DFT results

With DFT-PBEsol, we obtain for FeCo (R$\bar{3}$m, No. 166) (lattice fixed to that of FePd) a DOS within ~0.2 eV of E$_{F}$ of 1.233 states/eV per atom, an average Fermi velocity of 2.675 10⁵ m/s, a spin polarization near the Fermi level of -73.31 % and a maximum local spin moment of 2.829 μB. In the lab, unstrained FeCo (CuZn type, Pm-3m) shows an ordered moment of 3 μB (for Fe, ordered state).
Calculations on Sn2MnNaF11 (C2/m, no. 12) with PBE+U yield a magnetic moment of 0.33 Bohr magnetons per atom.
Calculations on Cr4S3Se3 (R3) (+0.8% uniaxial strain along [0001]) with DFT-r2SCAN yield a volume per atom of 18.7 A^3/atom.
With DFT-PBEsol, we obtain for gold (I4/mmm, No. 139) a DOS within ~0.2 eV of E$_{F}$ of 0.286 states/eV per atom, an average Fermi velocity of 13.68 10⁵ m/s, an elastic modulus C$_{11}$ of 156.6 GPa, an elastic modulus C$_{12}$ of 164.0 GPa, an elastic modulus C$_{13}$ of 161.7 GPa and an elastic modulus C$_{33}$ of 234.9 GPa.